Calculated properties

- YNbN2 [P6_3/mmc], Ta_Nb, site fraction 1/8: r²SCAN (remark: doubtful: the average over energy may be far from the value at the Fermi level itself, and can even change the other way) average DOS within approximately ±0.4 eV of the Fermi level 0.023 states/eV per atom
- Sc2Pd2Pb [P4/mbm], N_i⁰, simulation box of 30 atoms: GGA-PBEsol average DOS within approximately ±0.4 eV of the Fermi level 0.534 states/eV per atom
- Y7RuO12 [P1], intermediate pair: r²SCAN total magnetization of the cell 2 μB, largest local magnetic moment (spin contribution) 0.734 μB
- (11-20)-oriented AlSiCN surface [P3m1], 10.8 Å thick: r²SCAN electron affinity χ 3.1 eV
- Ca3Au9Sn2 [C2/m]: GGA-PBEsol (remark: doubtful: it relaxed to a cell whose proportions differ from the given one's by over 8%) formation energy per atom -0.5 eV/atom
- (010)-oriented ScInZnSe3 surface [P2_1/m], 5.8 Å thick: r²SCAN ionization potential 4.9 eV
- (110)-oriented PdAu2Sn4 surface [C2/m], 7.8 Å thick: GGA-PBEsol average DOS within approximately ±0.2 eV of the Fermi level 0.453 states/eV per atom
- Nb3Mn8Si [P3m1], V_Mn⁰ (next to 6 Mn), 36-atom supercell, elemental reference states: GGA-PBEsol energy of formation 2.1 eV
- (010)-oriented Ba2GeNAs surface [P2_1/m], 8.4 Å thick: HSE12 calculated direct band gap 1.075 eV
- KGeVCl6 [P312]: TASK magnetic moment per atom 0.2 μ_B/atom
- Zn3Al [P4/mmm], Ag substituting for Zn (next to 4 Al and 8 Zn), 1 in 24: DFT-LDA (remark: doubtful: it includes the strain energy of another functional's geometry) substitution energy -0.3 eV
- Rb2Mo3As3 [P-6m2], V_Mo⁰ (site 2 of 2), 32-atom supercell, elemental reference states: MACE-MPA-0 (machine-learned potential) (remark: doubtful) energy of formation 1.3 eV